V5S2Se2 (I4/m), random solid solution by r²SCAN (remark: The cell didn't keep the structure that is given, since the atoms of one kind of site moved 0.16 Å together, so its values are those of a distorted form) → alloy mixing energy E_mix 13.4 meV/atom, Ω (regular solution model) 0.121 eV per shared site, net spin magnetic moment per atom 0.00 Bohr magnetons per atom, ρ 5.09 g/cm³, relative volume deviation from Vegard's law 4.6 %
MgRhF6 (R-3), (0001) surface, terminated by 3 F, with Rh beneath, from the bulk band edges by HSE → ionization energy 10.37 eV